PET-OMAD-S (machine-learned potential) gives Sc5InN6 [P2/m] a ΔEf of -1.70 eV/atom.
PBE+D3(BJ) predicts that ordered In0.5Ga0.5Se0.75Te0.25 [P3m1] has a ΔEf of -0.43 eV/atom.
PBEsol predicts that ordered HfSn0.5Ge0.5O4 [Cmmm] has a ΔEf of -2.67 eV/atom.
LDA predicts that MgGeN2 (magnesium germanium nitride) [P3m1] has a ΔEf of -0.66 eV/atom.
r2SCAN predicts that ordered Nb0.8Ta0.2N [R-3m] (remark: doubtful: it includes the strain energy of another functional's geometry) has a ΔEf of -1.11 eV/atom.
MACE-MPA-0 (machine-learned potential) gives Ti4VN5 [R-3m] a ΔEf of -1.62 eV/atom.
SevenNet-l3i5 (machine-learned potential) gives Sc6BiSb [P-6m2] a ΔEf of -0.44 eV/atom.
PBE gives ordered MgSn0.5Ge0.5O3 [R3] a ΔEf of -2.08 eV/atom.
MACE-MPA-0 (machine-learned potential) gives ScInO3 [R3c] a ΔEf of -2.68 eV/atom.
PET-MAD-S 1.6 (machine-learned potential) predicts that In4S3Se3 [R32] has a ΔEf of -0.69 eV/atom.
LDA gives MgY4ScRh2 [R-3m] (remark: doubtful: it includes the strain energy of another functional's geometry) a ΔEf of -0.26 eV/atom.
In experiments on CaSi2 (C12, R-3m), the formation enthalpy is -151 kJ/mol (298 K). revPBE gives AlB2-type calcium disilicide a ΔEf of -0.28 eV/atom.
PBE+D3(BJ) gives LiLaF4 [P-6m2] a ΔEf of -3.78 eV/atom.
PET-OMat-S (machine-learned potential) gives HfTaVC2 [R3m] a ΔEf of -0.59 eV/atom.
PBEsol gives ordered In0.5Ga0.25Al0.25As [I-4] a ΔEf of -0.28 eV/atom.
PBE gives K5NaSe3 [P-62m] a ΔEf of -0.94 eV/atom.